At the r²SCAN level, Sn at the Σ13 (31-40)[0001] symmetric tilt grain boundary in hcp Ru (substituting for Ru 0.7 Å from the boundary plane, one solute atom per 0.83 nm²) (remark: this method missed its lab check) shows an E_seg relative to a substitutional site in bulk Ru (negative if bound) of -0.69 eV. At the r2SCAN+rVV10 level, the etch step (*O)3SiF + Cl2(g) → (*O)2SiClF + *OCl (Cl2 breaking the Si-O back bond) on α-cristobalite SiO2(101) surface with 4.9 single silanols/nm² (simulation box with 1.63 nm² in-plane area) shows a Si-Cl distance at the transition state (a bond that the reaction forms) of 2.16 Å, a O-Cl distance at the transition state (a bond that the reaction forms) of 2.11 Å, a TS bond distance of the Cl–Cl bond cleaved in the reaction of 2.71 angstrom, a scissile Si–O bond length in the transition structure of 1.86 angstrom and a lower bound on the imaginary frequency of the transition state of 356 cm⁻¹. According to HSE06, O_i near the a-Al2O3/a-In3GaZn2O8 interface (2.2 Å inside amorphous Al2O3 from interface 1, 1×Al + 1×In + 1×O bonding in charge state +2, 2×Al + 1×In in charge state -2) (remark: one site in one model) has a total spin magnetization in charge state -1 of 1 Bohr magnetons, a nearest-neighbour distance of the O atom (O–Al), q = -1 of 1.753 angstrom, an IAO partial charge on O (charge state -1) of -0.80 e and a peak single-atom spin from Hirshfeld population analysis, on O, in the -1 charge state of 0.68 Bohr magnetons. According to HSE06 on r2SCAN geometries, an O atom (bonded to 4 In; 2.70 Å from the defect) at interstitial H (charge -1; as H on metal; nearest metals In at 1.7 Å, In at 2.0 Å, In at 3.0 Å, In at 3.3 Å and In at 3.4 Å) in amorphous In-Ga oxide (In:Ga = 3:1) (remark: such values missed their lab check; a learned potential made the glass; usually not the lowest form at this charge) has a C_Q(¹⁷O) of -3.28 MHz. According to HISS, a regular Si-Si bond with added H and OH near the interface of Si4O5N2 on Si(001) (0.1 Å into the a-Si4O5N2 from interface 2) (remark: one site in one model; a lower state of another sort isn't counted; a lower structure may be missing; its depth differs with its charge; not checked against measurements) has a reaction energy for passivation exchanging atoms with gas-phase H2 and O2, Fermi level at mid-gap of Si, exothermic negative of -3.03 eV and a passivation reaction energy (negative if exothermic) from H2O (Fermi level at mid-gap of Si) of -0.27 eV. According to HSE06 on r2SCAN geometries, an O atom (bonded to 3 In and 1 Zn; 3.47 Å from the defect) at an O vacancy (charge +2; the missing O was bonded to 1 In and 2 Ga; nearest metals In at 1.9 Å, Ga at 2.2 Å, Ga at 2.7 Å, Ga at 3.4 Å and Ga at 3.5 Å) in amorphous In-Ga-Zn oxide (In:Ga:Zn = 3:2:1) (remark: such values missed their lab check; a learned potential made the glass; includes a lasting rearrangement of the glass) has a C_Q(¹⁷O) of 2.17 MHz. According to r²SCAN, substitutional Pt on the Sr site in cubic SrTiO3 (remark: this charge state isn't settled) has a minimum Pt–O interatomic distance in charge state 0 of 2.03 angstrom and a Pt displacement from the ideal lattice site, charge state 0 of 1.55 angstrom. According to r2SCAN ΔSCF on r2SCAN+rVV10 geometries, an O atom (in C6H15O3Ti; bonded to C and Ti) of the adsorbed product of the step O-Ti(OiPr)3* + H2O → O-Ti(OH)(OiPr)2* + iPrOH (earlier: Ti(OiPr)4 binds at O-H and loses OiPr as iPrOH) on surface-hydroxylated m-HfO2(-111) (2.3 OH_t and 2.3 OH_br per nm²) (at a coverage of 0.76/nm²) (remark: its lab check passed, but had no case like this; the product may have lower forms) has a binding energy Eb of the oxygen 1s level with respect to the vacuum level of the surface without adsorbates (calibrated to one measured line) of 536.31 eV, an O 1s CLS relative to the substrate component of 1.10 eV, an O 1s CLS in the initial-state approximation, relative to the substrate peak of 0.60 eV and a final-state component of the O 1s CLS (referenced to the substrate line) of 0.50 eV. According to HSE06, the S–vacancy complex (S_N–V_B) in c-BN (charge -1, spin 1/2, about C3v symmetry, nucleus: B with 4 N at 1.55 to 1.57 Å, 6.09 Å from the atom with the most spin, mean of 3 alike) (remark: in a test radical the isotropic part was over 25% off the all-electron value) has a ¹¹B Fermi contact term A_iso of 1.11 MHz and a dipolar hyperfine coupling T of ¹¹B (A∥ = a_iso + 2T) of 0.34 MHz. According to r²SCAN, a Zn atom (bonded to 4 O; 2.86 Å from the defect) at interstitial H (charge +1; as a hydroxyl; nearest metals Ga at 2.2 Å, Ga at 2.4 Å, Zn at 2.5 Å, Zn at 2.7 Å and Zn at 2.9 Å) in amorphous oxide of Ga and Zn in the atomic ratio 1:2 (remark: such values missed their lab check; a learned potential made the glass) has a ⁶⁷Zn quadrupole coupling constant (C_Q) of -27.8 MHz and a η (EFG) of 0.27. According to r²SCAN, N-for-O substitution near the SiO2/Si3N4 interface (1.4 Å into the amorphous SiO2 from interface 2, at a site bonded to 2 Si, Fermi level at the VBM of amorphous Si3N4, against N2 molecules and O2 molecules) (remark: one site in one model; not checked against measurements) has a defect formation energy E_f for q = +1 of 5.55 eV, a defect formation energy E_f for q = 0 of 4.94 eV and a defect formation energy E_f for q = -1 of 5.59 eV. According to r²SCAN, the Sn–C complex (Sn_C–C_i) in cubic diamond (C) (charge -2, Cs symmetry, local vibrational mode: the 2nd highest of 6 found about its light atoms) (remark: the defect has a further local mode, which wasn't calculated) has a mode frequency (harmonic) of 1652 cm⁻¹ and a vibrational frequency in the harmonic approximation with the defect's C labelled as ¹³C rather than ¹²C of 1615 cm⁻¹.